Relaxed structures from a DFT study of these cases:
- an N dangling bond (backed by three Ga) with added F near the interface of Al2O3 on GaN(0001)
- an N dangling bond (backed by three Ga) near the interface of Al2O3 on GaN(0001)

They can include metastable forms and reference structures, such as a clean host or a free molecule. Learned potentials proposed many of the starting structures, and made any amorphous part.

A periodic cell (Al52FGa75H3N75O79, charge -1, net moment 1 μB), relaxed in HSE06:
285
Lattice="11.4785 0 0 -0.4415 11.47 0 -0.3313 -0.3754 23.6772" pbc="T T T"
N 5.637 3.249 0.022
N 0.797 10.07 0.039
N 8.766 2.469 0.143
N 2.552 3.987 0.051
N 7.88 5.508 0.075
N 6.55 0.176 0.244
N 10.967 4.796 0.158
N 4.748 6.267 0.191
N 6.953 8.559 0.17
N 3.9 9.368 0.191
N 1.688 7.053 0.264
N 10.04 7.837 0.309
N 9.155 10.888 0.285
N 0.337 1.683 0.447
Ga 5.165 1.486 0.659
Ga 2.182 2.199 0.681
Ga 7.377 3.748 0.705
Ga 4.316 4.461 0.738
Ga 2.547 10.636 0.735
Ga 10.476 3.033 0.808
Ga 1.265 5.222 0.786
Ga 9.585 6.015 0.83
Ga 6.555 6.75 0.779
Ga 3.483 7.578 0.823
Ga 0.347 8.344 0.839
Ga 5.659 9.836 0.828
Ga 10.966 11.3 0.803
Ga 8.31 0.737 0.857
Ga 8.675 9.089 0.892
N 5.189 1.442 2.671
N 2.122 2.204 2.692
N 7.405 3.733 2.705
N 4.309 4.49 2.719
N 1.238 5.259 2.744
N 6.532 6.787 2.746
N 2.54 10.622 2.712
N 8.292 0.695 2.789
N 10.5 2.982 2.763
N 9.618 6.02 2.778
N 3.439 7.564 2.765
N 0.356 8.325 2.778
N 8.72 9.092 2.818
N 5.646 9.857 2.771
N 10.951 11.359 2.761
Ga 3.437 0.935 3.342
Ga 5.64 3.215 3.331
Ga 6.507 0.188 3.369
Ga 0.361 1.693 3.356
Ga 8.727 2.485 3.391
Ga 2.555 3.975 3.366
Ga 10.954 4.758 3.4
Ga 7.843 5.503 3.375
Ga 4.763 6.27 3.358
Ga 1.677 7.038 3.394
Ga 10.059 7.809 3.399
Ga 6.952 8.569 3.409
Ga 3.867 9.359 3.373
Ga 0.802 10.105 3.407
Ga 9.176 10.883 3.409
N 6.516 0.18 5.323
N 3.423 0.931 5.309
N 0.346 1.688 5.324
N 8.737 2.467 5.346
N 5.641 3.222 5.301
N 2.538 3.981 5.33
N 7.846 5.516 5.329
N 4.757 6.287 5.319
N 1.662 7.038 5.347
N 3.864 9.353 5.329
N 10.943 4.75 5.355
N 10.059 7.807 5.351
N 6.962 8.585 5.355
N 0.783 10.1 5.354
N 9.18 10.878 5.358
Ga 5.184 1.446 5.95
Ga 4.313 4.497 5.93
Ga 11.389 -0.088 5.994
Ga 8.284 0.678 5.97
Ga 2.102 2.196 5.975
Ga 10.509 2.959 5.982
Ga 7.401 3.736 5.96
Ga 1.225 5.257 5.995
Ga 9.609 6.022 5.974
Ga 6.525 6.794 5.958
Ga 3.43 7.563 5.955
Ga 0.343 8.316 5.992
Ga 8.74 9.088 5.981
Ga 5.63 9.868 5.961
Ga 2.543 10.626 5.976
N 8.287 0.666 7.922
N 5.169 1.448 7.899
N 2.09 2.195 7.939
N 10.513 2.948 7.945
N 7.404 3.738 7.911
N 4.306 4.508 7.877
N 9.6 6.017 7.925
N 6.532 6.811 7.905
N 3.42 7.569 7.907
N 0.341 8.306 7.945
N 8.756 9.085 7.931
N 5.625 9.879 7.909
N 2.527 10.623 7.925
N -0.081 -0.102 7.95
N 1.21 5.256 7.966
Ga 8.73 2.45 8.542
Ga 5.624 3.231 8.51
Ga 2.564 3.974 8.545
Ga 4.76 6.295 8.498
Ga 6.968 8.615 8.524
Ga 3.857 9.36 8.542
Ga 6.504 0.199 8.557
Ga 3.416 0.925 8.582
Ga 0.34 1.663 8.629
Ga 10.897 4.744 8.584
Ga 7.835 5.527 8.566
Ga 1.67 7.051 8.581
Ga 10.059 7.784 8.59
Ga 0.784 10.077 8.614
Ga 9.188 10.874 8.579
N 5.615 3.251 10.437
N 4.771 6.314 10.424
N 6.477 0.248 10.501
N 3.389 0.918 10.534
N 8.729 2.455 10.477
N 2.589 3.974 10.504
N 7.801 5.533 10.528
N 10.059 7.751 10.541
N 6.972 8.67 10.455
N 3.843 9.374 10.48
N 9.207 10.88 10.523
N 0.33 1.628 10.623
N 10.863 4.741 10.556
N 1.688 7.024 10.563
N 0.794 10.01 10.574
Ga 1.211 5.212 11.011
Ga 10.463 2.925 11.148
Ga 7.377 3.717 11.052
Ga 4.362 4.551 11.083
Ga 6.5 6.874 11.08
Ga 3.479 7.588 11.086
Ga 8.76 9.105 11.097
Ga 5.614 9.929 11.077
Ga 8.272 0.669 11.168
Ga 5.135 1.514 11.167
Ga 2.11 2.205 11.189
Ga 2.526 10.607 11.214
Ga 9.524 6.021 11.282
Ga 0.328 8.23 11.262
Ga -0.521 11.257 11.296
H 8.314 0.619 12.704
O 1.075 5.019 12.838
O 6.562 7.4 12.841
O 4.777 1.907 12.945
O 7.287 3.359 12.868
O 4.736 4.761 12.941
O 3.873 7.527 12.886
O 9.052 8.954 12.92
O 5.29 10.036 12.885
O 1.835 2.448 13.017
O 10.377 3.004 13.081
O 9.025 6.139 13.136
O -0.264 10.666 13.079
O 2.521 10.824 13.091
O 0.213 7.823 13.155
Al 8.12 7.671 13.678
Al 5.576 3.28 13.762
Al 0.507 3.57 13.785
Al 5.274 8.428 13.817
Al 8.695 2.909 13.888
Al 4.036 6.095 13.909
Al 0.836 6.365 13.95
Al 4.116 10.95 13.973
Al 10.543 9.186 14.081
Al 1.091 11.091 14.316
Al 2.832 2.354 14.503
O 8.617 1.328 14.725
O 2.439 6.17 14.749
O 6.943 8.65 14.846
O -0.281 5.238 14.855
Al 9.349 5.754 14.92
O 5.519 0.497 15.047
O 4.117 3.513 15.025
O 4.246 9.461 14.988
O 0.386 0.768 15.133
O 5.066 6.891 15.063
O 9.619 7.649 15.092
O 3.056 0.705 15.197
O 6.656 2.986 15.219
O 8.947 4.047 15.159
O 0.666 9.566 15.222
O 9.413 10.27 15.203
O 1.363 3.108 15.316
Al 10.12 0.528 15.351
Al 7.012 1.188 15.61
O 7.519 5.981 15.64
Al 7.941 9.664 15.932
Al 6.482 7.35 16.125
Al 7.446 4.253 16.26
Al 4.484 0.853 16.549
Al 2.452 6.498 16.494
Al 0.617 1.978 16.607
O 7.247 11.112 16.569
Al 4.305 3.932 16.749
Al -0.136 5.145 16.671
Al 4.07 9.192 16.68
O 10.284 1.58 16.753
O 0.739 6.651 16.807
O 2.632 8.207 16.805
O 9.724 5.858 16.928
Al 0.936 8.943 16.865
Al 9.57 7.637 17.025
O 7.93 8.295 17.067
O 6.157 1.461 17.227
O 5.898 4.565 17.314
O 3.812 2.354 17.378
O 3.178 5.188 17.416
O 5.321 8.077 17.364
O 10.707 8.922 17.425
O 0.129 3.627 17.5
O 3.98 10.768 17.502
O 8.487 3.856 17.754
O 1.41 1.219 17.961
Al 9.526 2.481 18.025
Al 7.143 0.375 18.097
O 1.51 9.753 18.421
Al 9.046 5.398 18.673
O 8.514 1.185 18.752
O 9.651 7.242 18.98
Al 1.522 -0.087 19.119
Al 3.523 2.362 19.146
Al 5.928 4.704 19.133
Al 5.044 7.701 19.078
Al 10.251 9.32 19.116
O 10.69 5.014 19.335
O 5.892 10.829 19.286
O -0.655 11.02 19.32
Al 0.322 3.531 19.384
O 2.201 3.587 19.422
Al 2.916 5.303 19.429
O 4.642 6.022 19.396
O 1.643 6.615 19.432
O 3.716 8.821 19.45
O 8.66 10.126 19.39
Al 4.066 10.668 19.426
O 10.566 2.251 19.472
O 3.35 0.619 19.587
O 4.986 3.311 19.641
Al 9.888 0.542 19.7
O 7.54 5.246 19.698
Al 1.914 8.43 19.665
Al -0.237 6.669 19.817
Al 7.091 9.716 19.902
O 6.46 8.13 19.962
O 0.081 8.476 20.081
O 1.228 10.91 21.001
O 0.531 3.92 21.222
O 3.072 5.07 21.3
O 3.923 10.628 21.334
O 9.349 0.649 21.428
O 6.823 2.116 21.372
O 3.692 2.307 21.484
O 10.705 6.348 21.543
O 2.023 8.48 21.507
Al 5.355 2.976 21.598
O 8.98 3.9 21.607
O 5.831 4.805 21.591
Al 3.013 0.537 21.65
Al 7.607 5.152 21.666
O 7.982 6.94 21.748
O 7.234 9.77 21.668
F 1.483 1.739 21.75
Al 2.21 3.463 21.778
O 4.808 7.634 21.763
O 10.015 9.253 21.759
Al 0.481 9.495 21.755
Al 8.416 2.163 21.936
Al 6.595 8.083 21.906
Al 10.603 4.583 21.966
Al 4.457 5.879 22.003
Al 3.622 9.001 21.999
Al 8.774 10.489 22.136
Al 9.583 7.546 22.161
H 6.25 -0.235 22.902
H 1.376 6.717 22.922
N 3.099 0.516 23.662

A periodic cell (Al52FGa75H3N75O79, charge -1, net moment 1 μB), relaxed in HSE06:
285
Lattice="11.4785 0 0 -0.4415 11.47 0 -0.3313 -0.3754 23.6772" pbc="T T T"
N 5.576 3.261 0.007
N 8.72 2.457 0.113
N 2.52 4.02 0.085
N 10.939 4.79 0.135
N 7.85 5.498 0.065
N 0.806 10.102 0.148
N 6.536 0.177 0.244
N 4.735 6.286 0.192
N 6.952 8.559 0.166
N 3.89 9.377 0.188
N 1.671 7.064 0.265
N 10.041 7.824 0.296
N 9.167 10.885 0.308
N 0.343 1.728 0.51
Ga 5.165 1.496 0.681
Ga 2.189 2.213 0.713
Ga 7.341 3.743 0.685
Ga 8.307 0.716 0.843
Ga 10.432 3.035 0.789
Ga 4.302 4.489 0.763
Ga 1.211 5.246 0.806
Ga 9.563 6.012 0.811
Ga 6.549 6.759 0.778
Ga 3.464 7.592 0.826
Ga 0.334 8.362 0.844
Ga 5.657 9.831 0.822
Ga 2.554 10.643 0.775
Ga 8.684 9.095 0.869
Ga 10.958 11.34 0.856
N 5.182 1.449 2.679
N 2.123 2.213 2.706
N 7.387 3.733 2.693
N 4.297 4.502 2.73
N 6.522 6.792 2.744
N 2.544 10.633 2.741
N 8.282 0.695 2.785
N 10.479 2.989 2.757
N 1.218 5.268 2.754
N 9.603 6.021 2.767
N 3.427 7.573 2.769
N 0.345 8.331 2.788
N 8.716 9.092 2.81
N 5.641 9.859 2.768
N 10.943 11.37 2.811
Ga 5.63 3.223 3.338
Ga 6.505 0.189 3.369
Ga 3.434 0.943 3.364
Ga 0.346 1.706 3.364
Ga 8.71 2.484 3.385
Ga 2.542 3.989 3.375
Ga 10.931 4.761 3.401
Ga 7.832 5.503 3.366
Ga 4.755 6.284 3.363
Ga 1.663 7.048 3.401
Ga 10.048 7.81 3.395
Ga 6.952 8.574 3.404
Ga 3.867 9.363 3.384
Ga 0.794 10.111 3.419
Ga 9.165 10.882 3.413
N 6.511 0.184 5.325
N 3.42 0.939 5.324
N 0.341 1.699 5.331
N 8.729 2.47 5.345
N 5.635 3.227 5.304
N 2.533 3.989 5.336
N 7.841 5.518 5.323
N 4.752 6.293 5.321
N 3.863 9.358 5.338
N 10.935 4.754 5.356
N 1.658 7.043 5.353
N 10.054 7.81 5.351
N 6.959 8.59 5.354
N 0.782 10.104 5.366
N 9.171 10.881 5.365
Ga 4.309 4.503 5.932
Ga 11.383 -0.082 5.991
Ga 8.278 0.681 5.974
Ga 5.183 1.45 5.957
Ga 2.096 2.204 5.981
Ga 10.501 2.965 5.983
Ga 7.397 3.74 5.96
Ga 1.217 5.264 5.997
Ga 9.602 6.027 5.973
Ga 6.523 6.799 5.954
Ga 3.425 7.568 5.957
Ga 0.337 8.32 5.993
Ga 8.736 9.091 5.982
Ga 5.63 9.872 5.965
Ga 2.54 10.63 5.984
N 8.283 0.67 7.928
N 5.17 1.451 7.904
N 2.091 2.2 7.943
N 10.512 2.954 7.946
N 7.405 3.741 7.911
N 4.309 4.512 7.877
N 9.6 6.02 7.924
N 6.534 6.816 7.901
N 3.42 7.573 7.907
N 0.34 8.309 7.947
N 8.756 9.089 7.933
N 5.626 9.885 7.915
N 2.528 10.628 7.932
N -0.083 -0.097 7.951
N 1.21 5.261 7.967
Ga 8.732 2.454 8.543
Ga 5.627 3.234 8.511
Ga 2.566 3.98 8.543
Ga 4.762 6.301 8.492
Ga 6.969 8.618 8.523
Ga 3.859 9.362 8.543
Ga 6.503 0.204 8.569
Ga 3.418 0.93 8.584
Ga 0.34 1.667 8.626
Ga 10.898 4.749 8.584
Ga 7.835 5.53 8.563
Ga 1.671 7.056 8.58
Ga 10.058 7.787 8.589
Ga 0.782 10.082 8.611
Ga 9.187 10.878 8.581
N 5.623 3.253 10.438
N 4.776 6.322 10.413
N 6.474 0.256 10.52
N 3.393 0.922 10.538
N 8.738 2.458 10.479
N 2.598 3.977 10.499
N 7.807 5.535 10.524
N 10.063 7.752 10.54
N 6.977 8.671 10.454
N 3.848 9.373 10.48
N 9.208 10.883 10.527
N 0.336 1.63 10.619
N 10.872 4.745 10.558
N 1.694 7.029 10.561
N 0.795 10.014 10.573
Ga 7.386 3.719 11.047
Ga 1.222 5.216 11.004
Ga 10.475 2.929 11.145
Ga 4.372 4.561 11.074
Ga 6.504 6.872 11.077
Ga 3.486 7.587 11.091
Ga 8.764 9.106 11.097
Ga 5.62 9.926 11.077
Ga 8.276 0.675 11.172
Ga 5.128 1.528 11.182
Ga 2.113 2.212 11.183
Ga 2.531 10.606 11.201
Ga 9.53 6.022 11.28
Ga 0.332 8.233 11.255
Ga -0.517 11.263 11.294
H 8.326 0.636 12.711
O 1.122 5.024 12.834
O 6.58 7.389 12.836
O 7.311 3.35 12.864
O 4.785 4.798 12.909
O 3.881 7.511 12.89
O 9.066 8.949 12.918
O 5.303 10.006 12.885
O 4.73 1.983 12.953
O 1.844 2.446 13.012
O 10.411 3.001 13.078
O 9.038 6.128 13.133
O -0.254 10.685 13.082
O 2.543 10.814 13.079
O 0.224 7.832 13.153
Al 5.608 3.325 13.747
Al 8.137 7.661 13.676
Al 0.541 3.578 13.787
Al 5.292 8.396 13.816
Al 8.732 2.902 13.875
Al 4.036 6.076 13.923
Al 0.851 6.369 13.938
Al 4.132 10.903 13.971
Al 10.558 9.179 14.075
Al 1.126 11.096 14.291
Al 2.911 2.369 14.454
O 8.677 1.335 14.743
O -0.26 5.221 14.826
O 2.436 6.201 14.765
O 6.958 8.63 14.842
Al 9.355 5.745 14.924
O 5.562 0.481 14.987
O 4.135 3.615 14.976
O 4.246 9.428 14.987
O 5.079 6.878 15.066
O 9.63 7.638 15.088
O 3.104 0.71 15.174
O 0.456 0.757 15.164
O 6.663 2.977 15.215
O 8.967 4.03 15.153
O 0.7 9.588 15.218
O 9.445 10.256 15.194
O 1.418 3.108 15.32
Al 10.175 0.504 15.351
Al 7.047 1.171 15.58
O 7.518 5.956 15.634
Al 7.975 9.633 15.922
Al 6.497 7.336 16.133
Al 7.465 4.235 16.266
Al 4.54 0.839 16.497
Al 2.43 6.503 16.517
O 7.262 11.085 16.524
Al 0.677 1.984 16.609
Al -0.144 5.091 16.636
Al 4.346 3.975 16.705
Al 4.069 9.164 16.678
O 10.379 1.478 16.793
O 2.59 8.224 16.837
O 9.731 5.815 16.887
O 0.744 6.543 16.889
Al 0.95 9.057 16.884
Al 9.586 7.594 17.055
O 7.943 8.267 17.06
O 6.174 1.429 17.192
O 3.842 2.374 17.246
O 5.924 4.538 17.341
O 3.232 5.215 17.404
O 5.318 8.062 17.371
O 10.715 8.922 17.398
O 0.049 3.567 17.471
O 4.017 10.758 17.465
O 8.515 3.829 17.74
Al 9.589 2.475 17.978
Al 7.174 0.346 18.053
O 1.558 1.411 18.105
O 1.533 9.873 18.43
O 8.529 1.198 18.658
Al 9.048 5.345 18.684
Al 3.307 2.341 18.929
O 9.624 7.127 18.935
Al 5.058 7.73 19.102
Al 10.311 9.393 19.08
Al 1.573 -0.007 19.192
Al 5.878 4.673 19.164
O 8.704 10.141 19.306
O 5.951 10.816 19.27
O -0.611 11.085 19.332
Al 0.323 3.483 19.369
O 2.14 3.686 19.354
O 10.72 4.95 19.378
Al 2.945 5.329 19.392
O 4.655 6.05 19.412
Al 4.136 10.679 19.376
O 10.565 2.227 19.469
O 1.699 6.639 19.474
O 3.713 8.851 19.46
O 3.503 0.659 19.567
O 4.77 3.347 19.648
Al 9.844 0.55 19.677
O 7.517 5.181 19.699
Al 1.878 8.475 19.68
Al -0.225 6.655 19.768
O 0.073 8.431 19.903
Al 7.169 9.741 19.939
O 6.477 8.169 19.979
O 1.752 -0.263 21.033
O 9.056 0.652 21.291
O 6.664 2.172 21.344
O 0.53 3.643 21.303
O 3.054 5.142 21.319
O 4.031 10.64 21.342
O 10.748 6.268 21.517
O 1.93 8.743 21.494
O 3.418 2.321 21.569
Al 5.191 3.016 21.551
O 8.939 3.858 21.591
O 5.781 4.815 21.564
Al 7.58 5.127 21.648
Al 3.24 0.492 21.655
O 7.993 6.898 21.74
O 10.062 9.13 21.704
O 7.389 9.741 21.684
O 4.801 7.675 21.757
Al 8.273 2.144 21.891
Al 2.222 3.657 21.866
Al 10.589 4.499 21.925
Al 6.646 8.103 21.903
Al 0.386 9.858 21.895
Al 4.464 5.935 22.008
Al 3.599 9.028 21.992
Al 9.623 7.479 22.134
Al 8.97 10.545 22.138
F 11.123 -0.15 22.175
H 6.245 -0.236 22.902
H 1.327 6.734 22.924
N 3.1 0.523 23.655

A periodic cell (Al52FGa75H3N75O79, charge -2), relaxed in HSE06:
285
Lattice="11.4785 0 0 -0.4415 11.47 0 -0.3313 -0.3754 23.6772" pbc="T T T"
N 5.639 3.253 0.027
N 2.545 3.975 0.034
N 0.792 10.068 0.045
N 7.88 5.508 0.084
N 8.759 2.471 0.161
N 10.965 4.792 0.176
N 4.743 6.265 0.2
N 6.951 8.559 0.179
N 3.898 9.37 0.2
N 6.539 0.18 0.253
N 0.314 1.678 0.313
N 1.684 7.053 0.275
N 10.038 7.834 0.317
N 9.149 10.886 0.304
Ga 2.073 2.171 0.649
Ga 5.141 1.49 0.654
Ga 7.385 3.743 0.715
Ga 4.297 4.448 0.735
Ga 2.534 10.648 0.727
Ga 10.538 2.958 0.789
Ga 1.263 5.211 0.784
Ga 9.592 6.003 0.839
Ga 6.553 6.749 0.785
Ga 3.476 7.579 0.828
Ga 0.343 8.357 0.845
Ga 5.656 9.839 0.833
Ga 10.979 11.396 0.782
Ga 8.308 0.739 0.863
Ga 8.68 9.096 0.899
N 5.185 1.441 2.672
N 2.131 2.208 2.704
N 7.397 3.735 2.716
N 4.304 4.491 2.721
N 1.238 5.256 2.749
N 2.537 10.624 2.713
N 8.286 0.694 2.799
N 10.486 2.991 2.781
N 9.613 6.022 2.789
N 6.528 6.787 2.754
N 3.436 7.565 2.773
N 0.353 8.321 2.787
N 8.713 9.088 2.828
N 5.643 9.857 2.778
N 10.944 11.344 2.777
Ga 3.427 0.943 3.337
Ga 0.356 1.692 3.305
Ga 5.633 3.215 3.328
Ga 6.504 0.191 3.367
Ga 8.73 2.488 3.389
Ga 2.55 3.964 3.364
Ga 10.949 4.75 3.396
Ga 7.841 5.502 3.378
Ga 4.758 6.268 3.357
Ga 1.672 7.033 3.392
Ga 10.056 7.809 3.4
Ga 6.948 8.569 3.411
Ga 3.86 9.363 3.371
Ga 0.792 10.11 3.403
Ga 9.18 10.883 3.406
N 6.511 0.179 5.328
N 3.422 0.928 5.316
N 0.342 1.687 5.315
N 5.635 3.222 5.305
N 2.536 3.983 5.339
N 7.842 5.516 5.337
N 4.753 6.286 5.323
N 3.861 9.351 5.333
N 8.729 2.466 5.355
N 10.941 4.752 5.363
N 1.66 7.037 5.352
N 10.056 7.807 5.359
N 6.958 8.584 5.362
N 0.783 10.097 5.36
N 9.173 10.875 5.366
Ga 5.178 1.445 5.949
Ga 4.308 4.495 5.93
Ga 11.387 -0.084 5.98
Ga 8.28 0.677 5.968
Ga 2.093 2.193 5.962
Ga 10.51 2.955 5.969
Ga 7.397 3.734 5.959
Ga 1.222 5.256 5.994
Ga 9.607 6.021 5.974
Ga 6.521 6.793 5.959
Ga 3.426 7.562 5.952
Ga 0.341 8.316 5.989
Ga 8.737 9.089 5.981
Ga 5.626 9.868 5.959
Ga 2.539 10.625 5.974
N -0.084 -0.103 7.949
N 8.282 0.664 7.926
N 5.166 1.448 7.903
N 2.086 2.194 7.939
N 10.509 2.947 7.944
N 7.4 3.738 7.917
N 4.304 4.508 7.881
N 9.596 6.016 7.93
N 6.528 6.811 7.91
N 3.418 7.568 7.911
N 0.338 8.304 7.949
N 8.752 9.083 7.936
N 5.621 9.878 7.912
N 2.525 10.621 7.928
N 1.207 5.256 7.972
Ga 8.729 2.45 8.538
Ga 5.621 3.23 8.511
Ga 2.56 3.972 8.541
Ga 4.757 6.293 8.499
Ga 6.964 8.615 8.523
Ga 3.854 9.36 8.541
Ga 6.5 0.198 8.556
Ga 3.412 0.925 8.578
Ga 0.336 1.662 8.622
Ga 10.894 4.741 8.581
Ga 7.832 5.526 8.565
Ga 1.667 7.05 8.58
Ga 10.056 7.783 8.59
Ga 0.78 10.077 8.609
Ga 9.186 10.873 8.575
N 5.611 3.251 10.441
N 4.768 6.312 10.428
N 6.473 0.248 10.504
N 3.387 0.917 10.535
N 8.727 2.454 10.478
N 2.586 3.972 10.505
N 7.799 5.533 10.531
N 10.056 7.75 10.543
N 6.968 8.67 10.458
N 3.841 9.373 10.481
N 9.205 10.878 10.523
N 0.326 1.625 10.623
N 10.861 4.739 10.558
N 1.687 7.022 10.566
N 0.792 10.008 10.573
Ga 1.208 5.21 11.01
Ga 10.461 2.923 11.147
Ga 7.375 3.715 11.051
Ga 4.358 4.55 11.086
Ga 6.498 6.874 11.081
Ga 3.477 7.587 11.086
Ga 8.758 9.104 11.097
Ga 5.611 9.929 11.08
Ga 8.27 0.668 11.165
Ga 5.131 1.513 11.168
Ga 2.106 2.204 11.184
Ga 2.523 10.605 11.211
Ga 9.523 6.02 11.283
Ga 0.326 8.229 11.263
Ga -0.523 11.254 11.293
H 8.311 0.614 12.702
O 1.073 5.015 12.839
O 6.561 7.399 12.842
O 4.771 1.909 12.949
O 7.284 3.357 12.868
O 4.731 4.759 12.947
O 3.873 7.531 12.887
O 9.049 8.949 12.921
O 5.285 10.041 12.889
O 1.838 2.445 13.012
O 10.377 3.001 13.082
O 9.029 6.137 13.139
O -0.267 10.657 13.075
O 2.517 10.82 13.089
O 0.213 7.817 13.156
Al 8.119 7.666 13.681
Al 5.575 3.278 13.768
Al 0.509 3.564 13.787
Al 5.274 8.433 13.821
Al 8.692 2.91 13.889
Al 4.036 6.099 13.911
Al 0.835 6.36 13.954
Al 4.107 10.955 13.984
Al 10.54 9.179 14.084
Al 1.087 11.085 14.312
Al 2.841 2.347 14.496
O 8.616 1.325 14.719
O 2.44 6.17 14.748
O 6.944 8.652 14.844
O -0.275 5.232 14.862
Al 9.355 5.755 14.926
O 4.124 3.499 15.035
O 4.248 9.464 14.992
O 5.518 0.502 15.051
O 0.385 0.768 15.119
O 5.067 6.895 15.062
O 9.623 7.653 15.092
O 3.062 0.696 15.192
O 6.664 2.984 15.218
O 8.949 4.048 15.157
O 0.663 9.563 15.222
O 9.413 10.271 15.201
Al 10.121 0.529 15.345
O 1.374 3.099 15.31
Al 7.014 1.186 15.613
O 7.519 5.983 15.629
Al 7.944 9.662 15.934
Al 6.484 7.35 16.126
Al 7.45 4.256 16.26
Al 2.452 6.501 16.494
Al 4.487 0.858 16.563
Al 0.622 1.975 16.602
O 7.247 11.11 16.566
O 10.286 1.588 16.738
Al -0.135 5.146 16.686
Al 4.071 9.194 16.686
Al 4.306 3.926 16.762
O 0.739 6.655 16.804
O 2.631 8.21 16.795
O 9.722 5.86 16.917
Al 0.935 8.945 16.869
Al 9.574 7.639 17.037
O 7.929 8.288 17.062
O 6.166 1.46 17.23
O 5.905 4.571 17.308
O 3.819 2.352 17.402
O 3.182 5.191 17.409
O 5.325 8.079 17.363
O 10.705 8.93 17.427
O 0.143 3.62 17.494
O 3.988 10.769 17.504
O 8.496 3.858 17.75
O 1.406 1.189 17.938
Al 9.537 2.484 18.021
Al 7.154 0.372 18.099
O 1.509 9.751 18.42
O 8.526 1.187 18.739
Al 9.052 5.4 18.675
O 9.652 7.239 18.972
Al 1.527 -0.087 19.125
Al 5.942 4.717 19.132
Al 5.049 7.708 19.081
Al 10.256 9.329 19.125
Al 3.558 2.371 19.19
O 10.711 5.023 19.3
O 5.9 10.831 19.288
O -0.653 11.026 19.336
Al 0.335 3.535 19.392
O 2.217 3.595 19.417
Al 2.925 5.311 19.432
O 4.65 6.028 19.383
O 1.651 6.621 19.427
O 3.716 8.823 19.438
O 8.658 10.123 19.36
Al 4.074 10.666 19.434
O 10.574 2.258 19.467
O 3.361 0.617 19.584
O 5.016 3.324 19.635
Al 9.89 0.551 19.708
O 7.551 5.253 19.697
Al 1.914 8.437 19.675
Al -0.232 6.669 19.821
Al 7.102 9.721 19.913
O 6.463 8.138 19.964
O 0.081 8.471 20.081
O 1.25 10.882 20.99
O 0.536 3.948 21.215
O 3.084 5.078 21.294
O 3.936 10.62 21.331
O 9.32 0.642 21.414
O 6.843 2.137 21.374
F 1.532 1.754 21.549
O 3.728 2.317 21.463
O 10.694 6.343 21.538
O 2.028 8.47 21.513
Al 3.013 0.543 21.638
Al 5.378 2.988 21.625
O 8.99 3.904 21.611
O 5.839 4.819 21.597
Al 7.617 5.153 21.685
O 7.25 9.768 21.673
Al 2.215 3.465 21.763
O 7.983 6.942 21.752
O 4.811 7.637 21.764
O 10.014 9.255 21.756
Al 0.484 9.498 21.777
Al 6.599 8.086 21.916
Al 8.431 2.163 21.962
Al 10.611 4.577 21.997
Al 4.46 5.884 22.017
Al 3.622 9.002 22.012
Al 9.584 7.548 22.171
Al 8.785 10.499 22.163
H 6.245 -0.234 22.912
H 1.372 6.718 22.934
N 3.084 0.525 23.642
